Simulation summary

Pt2Al intermetallic [Pnma, no. 62]
functional: r²SCAN+SOC
calculated bandgap energy: 0.00 eV

Li14P2N6O3 [P-3, no. 147], V(N)⁰ defect, cell size N_atoms = 25
functional: PBEsol+D3(BJ)
total spin moment per cell: 1 μ_B
maximum atom-resolved spin moment: 0.050 μ_B

SnGe2Si3N8 [Imm2, no. 44], V(N)⁰ defect (next to 2 Ge and 2 Si), 28-atom supercell, referenced to the pure elements
functional: GGA-PBEsol
E_f: 3.86 eV

AuCuSn2 [P-1], In substituting for Au (site 1 of 2), 1 in 6
functional: r2SCAN meta-GGA
a-axis lattice constant: 4.314 Å
length of lattice vector b: 5.273 Å
c: 11.40 Å
mean dopant-site bond length (CN = 8): 2.898 Å
relative variation of the volume per atom: 2.202 %

Mn2Fe3Pd3Ni2 [P4mm]
functional: HSE06 hybrid DFT
remark: not the ground state
net spin moment: 2.08 μ_B/atom

KNaAu2Se2 (potassium sodium gold selenide) [Amm2, no. 38]
functional: r2SCAN meta-GGA
calculated largest gap near E_F: 2.050 eV
calculated occupied-unoccupied gap: 2.050 eV

Zr3SiO [Cmcm], (100) surface, 7.0 Å film
functional: GGA-PBEsol
E_surf: 2.14 J m⁻²

CrRh7 intermetallic [Fm-3m, no. 225]
functional: HSEsol
DOS within ~0.4 eV of E_F: 0.768 states/eV per atom
spin polarization near the Fermi level: 11.55 %
maximum atom-resolved spin moment: 3.350 μ_B

TeSe2 [C2/m, no. 12], 2D form, 4 ML
functional: r²SCAN+D3(BJ)
average nearest-neighbor distance: 2.533 Å
thickness between the outermost atoms: 14.17 Å
avg. interlayer spacing: 4.131 Å

β-TcCl3, 2D form, 2 ML
functional: HSE06+D3(BJ)
remark: doubtful
calculated lowest direct bandgap: 1.087 eV

Sc2PdSi2 [P4/mbm], (100) surface, 6.3 Å film
functional: HSE06 hybrid DFT
calculated bandgap energy: 0.00 eV

ordered Si0.5Ge0.5 [P6_3mc, no. 186], V(Ge)⁰ defect (site 1 of 3), cell size N_atoms = 36
functional: vdW-DF-cx
remark: doubtful: the moment doesn't fit the electron count, so bands are partly filled on this k-mesh
total spin moment per cell: 0.566 μ_B
maximum atom-resolved spin moment: 0.222 μ_B

Y3VPd12 [P4/mmm], neutral Y vacancy (site 2 of 2), 32-atom cell, from the pure elements
functional: MACE-MPA-0 (machine-learned potential)
E_f: 4.77 eV

Li2PtBr6 [P-31m]
functional: r²SCAN+rVV10
electron effective mass: 2.14 mₑ

ZrAuIn intermetallic [P6_3/mmc, no. 194]
functional: r²SCAN+SOC
DOS within ~0.4 eV of E_F: 0.378 states/eV per atom

Ti2AgAl3 intermetallic [P3m1, no. 156], (11-20) slab, 4.4 Å thick layer
functional: GGA-PBEsol
DOS within ~0.2 eV of E_F: 0.874 states/eV per atom

MgCd2Se3 (magnesium cadmium selenide) [Cm, no. 8], P(Se) defect (site 2 of 6), on 1 of 12 sublattice sites
functional: GGA-PBEsol
remark: doubtful: it relaxed to a cell whose proportions differ from the given one's by over 8%
total spin moment per cell: 0.551 μ_B
maximum atom-resolved spin moment: 0.158 μ_B

Cu4SnGeTe6 [Cm, no. 8]
functional: GGA-PBEsol
E_form: -0.08 eV atom⁻¹

Cu2CdSnTe4 (copper cadmium tin telluride) [I-42m, no. 121]
functional: r²SCAN+rVV10
calculated largest gap near E_F: 0.449 eV
calculated occupied-unoccupied gap: 0.149 eV

Cd2CuP2O8 (001) [P-1, no. 2], 19.5 Å thick layer
functional: GGA-PBEsol
maximum atom-resolved spin moment: 0.625 μ_B

α-Y2NCl3, O(Cl) defect (3-fold site), on 1 of 12 sublattice sites
functional: HSE06 hybrid DFT
energy of substitution: 1.00 eV

K2NaScF6 (potassium sodium scandium fluoride) [I4/m, no. 87], (100) slab, 11.9 Å thick layer
functional: HSE12s
calculated bandgap energy: 7.28 eV

VWPd4 intermetallic [P4/mmm, no. 123], (110) slab, 3.9 Å thick layer
functional: GGA-PBEsol
E_surf: 2.34 J m⁻²

Sn3Ge4Se2Te5 [Cm, no. 8], Ga(Sn) defect (site 2 of 3), on 1 of 9 sublattice sites
functional: GGA-PBEsol
energy of substitution: 0.22 eV

Ba2Rh3PdSb4 (barium rhodium palladium antimonide) [P-4m2, no. 115], V(Sb)⁰ defect (site 3 of 3), 30-atom supercell, referenced to the pure elements
functional: PET-MAD-S 1.6 (machine-learned potential)
E_f: 2.73 eV

La3In2Ga [P-3m1], (10-10) surface, 4.7 Å film
functional: HSE06 hybrid DFT
calculated bandgap energy: 0.00 eV

CdI2 (cadmium iodide) [P-3m1, no. 164], 2D form, 4 ML
functional: rVV10
electron effective mass: 0.50 mₑ

Ta2Nb4As3P3 [C2], Ge substituting for P (next to 3 Nb and 3 Ta), 1 in 9
functional: SG4
remark: doubtful: it includes the strain energy of another functional's geometry
energy of substitution: 1.65 eV

Pd4Ag intermetallic [Immm, no. 71], (110) slab, 9.0 Å thick layer
functional: N12
DOS within ~0.2 eV of E_F: 1.807 states/eV per atom

Hf6CuAs2 (hafnium copper arsenide) [P-62m, no. 189], (10-10) slab, 19.0 Å thick layer
functional: HSE06 hybrid DFT
remark: doubtful: it includes the strain energy of another functional's geometry
E_surf: 1.83 J m⁻²

Ba2AuP [Fm-3m]
functional: optB86b-vdW
calculated lowest direct bandgap: 0.869 eV

TaNb2N3 [P-3m1], O substituting for N (site 4 of 4), 1 in 24
functional: HSE06 hybrid DFT
DOS within ~0.4 eV of E_F: 0.107 states/eV per atom